Computed values

crystal  space group  case  method  remark  result  experimental value
W5Ag3  Immm  -  EAM (force field)  doubtful: it relaxed to a cell whose proportions differ from the given one's by over 8%  bulk modulus B 233 GPa  -
rhombohedral La3Ga6Si5Ge  R3  -  PET-OMat-S (machine-learned potential)  -  mean atomic volume 22.3 Å3/atom  -
MgZr2  -  (10-11) film, about 14 Å thick, with Ca for the outermost Mg  PBEsol  -  E_vac − EF 3.42 eV  -
orthorhombic SrMg2Pt  Cmcm  (001) facet, 16.2 Å film  r2SCAN+SOC  doubtful: it includes the strain energy of another functional's geometry  surface energy 0.76 J/m2  -
cubic LaYRuPd  F-43m  substitutional silver impurity at the ruthenium site, 1 in 8  PBEsol  doubtful  ΔE_sub -0.34 eV  -
hexagonal GdAl3C3  P63/mmc  neutral aluminum vacancy (3-fold site), 42-atom cell  r2SCAN  -  density of electronic states g(E) within roughly 0.4 eV on either side of the Fermi level 0.157 states/eV per atom; spin polarization near EF 40.47 %; total spin magnetic moment of the cell 39.08 μB; maximum local spin moment 6.771 μB  -
hexagonal Zr12Ir2TeSe3  P-6  -  PET-OMat-S (machine-learned potential)  -  mean atomic volume 20.6 Å3/atom  -
dicalcium manganate  -  (010) slab, about 14 Å thick (on the ordered crystal's own axes), with Pb for the outermost Ca  HSEsol  -  calculated band-gap energy 2.26 eV  -
tetragonal BaLaCuO4  I4mm  substitutional zinc impurity at the copper site, 1 in 5  HSE06  doubtful: it includes the strain energy of another functional's geometry  ΔE_sub -1.93 eV  -
triclinic copper(II) tungstate  -  substitutional cadmium impurity at the tungsten site, 1 in 4  SCAN+rVV10  not the ground state  calculated max. energy gap near EF 1.543 eV; calculated E_gap (HOMO-LUMO) 0.249 eV  undoped CuWO4 (P-1): band gap = 2.3 eV
Sc3Zr5N8  R-3m  As substituting for N (next to 3 Sc and 3 Zr), 1 in 16  r2SCAN  -  ΔE_sub 4.52 eV  -
hexagonal WMo2Ru3  P-6m2  (11-20) facet, 6.9 Å film  HSE06  doubtful: it includes the strain energy of another functional's geometry  surface energy 2.96 J/m2  -
tetragonal CaIn2Bi  P4/mmm  neutral calcium on the bismuth site, 32-atom cell  vdW-DF-C09  -  density of electronic states g(E) within roughly 0.4 eV on either side of the Fermi level 0.459 states/eV per atom  -
SrMg3Cu  P21/m  (001) surface, 13.7 Å film  HSE06  -  density of electronic states g(E) within roughly 0.2 eV on either side of the Fermi level 0.568 states/eV per atom  -
hexagonal Hf4GeC2Bi  P-6m2  substitutional antimony impurity at the germanium site, 1 in 4  vdW-DF3-opt1  doubtful: it includes the strain energy of another functional's geometry  ΔE_sub 0.27 eV  -
monoclinic Au3Ag4  C2/m  (100) facet, 12.3 Å film  optB86b-vdW  doubtful  density of electronic states g(E) within roughly 0.2 eV on either side of the Fermi level 0.262 states/eV per atom  -